Calculated properties

Calculations on the (110) surface plane of ScZrRuGa (P4mm) (11.5 Å thick film) with PBEsol yield a vacuum work function of 4.17 eV. Calculations on the Sb_Se defect (next to 1 Cd, 1 Mg and 2 Zn) in MgCdZn2Se4 (Cm) (1-in-16 replacement) with HSE06 (remark: doubtful: it includes the strain energy of another functional's geometry) yield a substitution energy of 2.89 eV. Calculations on the Co_Ag defect (site 2 of 3) in Ag4SiSe4 (Cm) (1-in-16 replacement) with HSE06 (remark: doubtful: it includes the strain energy of another functional's geometry) yield a substitution energy of 0.39 eV. Calculations on the (010) surface plane of MgNiIn (Pnma) (4.3 Å thick film) with r²SCAN yield a γ_surf of 0.94 J/m^2. Calculations on a neutral Mn vacancy in CaMg2MnSe4 (Fmmm) (32-atom cell) with r²SCAN yield an average outward movement of the atoms coordinating the defect site of 0.155 Å and a greatest distance moved by any host atom of 0.243 Å. Calculations on the Zn_Al defect in Co4PtNiAl2 (C2/m) (1-in-8 replacement) with HSE12 yield a D(E) averaged from about 0.4 eV below to about 0.4 eV above EF of 0.223 states/eV per atom, a spin polarization P close to the Fermi level of 5.97 %, a net spin magnetization integrated over the cell of 33.3 μB and a largest single-site spin moment (m_max) of 2.222 μB. Calculations on the (311) surface of CaF2 (Fm-3m) (21.2 Å film) with PBEsol yield a γ_surf of 0.99 J/m^2. Experiment gives CaF2 (fluorite, Fm-3m) a surface energy of 0.45 J/m² (controlled cleavage). Calculations on the (11-20) surface of V2GaC (R3m) (5.8 Å film) with TM yield a net spin moment of 0.21 μB per atom. Calculations on HfRhCuAl (F-43m) with MACE-MPA-0 (machine-learned potential) (remark: without LO-TO splitting) yield an ω_max(Γ) of 251 cm⁻¹. With r2SCAN+rVV10, we obtain for Ta3WMn2 (P4/mmm) a formation energy per atom of -0.10 eV per atom. Calculations on the neutral I_Bi defect in YBiO2I2 (P4mm) (24-atom supercell) with r2SCAN+D3(BJ) yield a theoretical widest band gap in the vicinity of the Fermi level of 1.900 eV and a theoretical ε(lowest unoccupied) − ε(highest occupied) of 0.998 eV. Calculations on a neutral Al interstitial in YAlSn2 (P4/mmm) (32-atom cell, from the pure elements) with LDA (remark: doubtful) yield an E_f of 1.47 eV. With PBEsol, we obtain for the (010) surface of NiCo2Se4 (C2/m) (5.3 Å film) a vacuum work function of 5.10 eV. With DSH, we obtain for the S_Se defect (site 4 of 8) in Cd4HgZn3Se8 (P3m1) (1-in-24 replacement) a theoretical widest band gap in the vicinity of the Fermi level of 1.501 eV and a theoretical ε(lowest unoccupied) − ε(highest occupied) of 1.501 eV. Calculations on the (111) surface plane of Hf3Si (Pm-3m) (12.2 Å thick film) with HSE06 yield a vacuum work function of 4.04 eV. With r²SCAN, we obtain for the neutral V_Co defect (next to 8 Co and 4 Ni) in MnCo5Ni2 (P4/mmm) (32-atom supercell, elemental reference states) an E_f of 2.09 eV. Calculations on TiPt4 (Imma) with HSE06 (remark: doubtful: it includes the strain energy of another functional's geometry) yield a formation energy per atom of -0.76 eV per atom. Calculations on the neutral Na_Zr defect in NaCuZr2F11 (P-1) (30-atom supercell, elemental reference states) with r²SCAN yield an E_f of 14.05 eV. With r2SCAN+D3(BJ), we obtain for the Br_S defect (site 3 of 6) in Sb3AsS6 (P2_1/m) (1-in-24 replacement) a lattice parameter a of 11.49 Å, a lattice parameter b of 3.775 Å, a unit-cell edge length c of 12.13 Å, a mean dopant–nearest-neighbour distance of 2.683 Å and a volume change per atom of 3.978 %. Calculations on the (10-10) surface of TaWN (P31m) (4.5 Å film) with PBEsol yield a γ_surf of 2.84 J/m^2. Calculations on the (10-10) surface of Pb6Se5Te (P-3m1) (3.8 Å film) with HSE06 yield an ionisation energy of 4.76 eV. Calculations on the (10-11) surface plane of AlB2-type ScB2 (8.5 Å thick film) with PBEsol yield a γ_surf of 2.61 J/m^2. With SevenNet-0 (machine-learned potential), we obtain for Ga3AlP2As2 (Fmm2) a Hill-averaged shear modulus GH of 31.51 GPa, a Hill-averaged Young's modulus of 82.38 GPa, a Voigt-Reuss-Hill Poisson ratio ν_VRH of 0.307, an empirical-model Hv of 4.758 GPa, a vL (polycrystal) of 5.192 km/s and a polycrystalline transverse sound velocity of 2.740 km/s. Calculations on the (100) surface plane of Cu2BSe3 (Cmc2_1) (16.4 Å thick film) with r²SCAN yield a D(E) averaged from about 0.2 eV below to about 0.2 eV above EF of 0.620 states/eV per atom. With r2SCAN+SOC, we obtain for a neutral Ru vacancy in WRuGe2 (Fm-3m) (32-atom cell) a D(E) averaged from about 0.4 eV below to about 0.4 eV above EF of 0.927 states/eV per atom. With r²SCAN, we obtain for PdAuAgCu (P4mm) a D(E) averaged from about 0.2 eV below to about 0.2 eV above EF of 0.286 states/eV per atom and an average vF of 9.194 10⁵ m/s. With r²SCAN, we obtain for a (101) film of NiAu2Zn3 (about 9 Å thick (on the ordered crystal's own axes), with Pd for the outermost Au) a vacuum work function of 4.40 eV. Calculations on a neutral Sr vacancy in SrNi2Ge (P63/mmc) (32-atom cell, from the pure elements) with vdW-DF-cx (remark: doubtful: it includes the strain energy of another functional's geometry) yield an E_f of 3.11 eV. With PET-OMat-S (machine-learned potential), we obtain for the Al_Mo defect in rhombohedral MoB2 (1-in-8 replacement) a substitution energy of 1.88 eV. With PBEsol, we obtain for a slab cut parallel to the (001) plane of Ba4InO (slab thickness of about 9 Å, indexed in the ordered cell, Ba atoms nearest the surface replaced with Pb) a vacuum work function of 2.38 eV. With vdW-DF2, we obtain for the (11-20) surface plane of In5N2As2Sb (R3m) (8.0 Å thick film) a theoretical bandgap of 0.18 eV. With PET-MAD-S 1.6 (machine-learned potential), we obtain for the (100) surface of ZrTaN3 (Pnma) (11.4 Å film) a γ_surf of 1.28 J/m^2.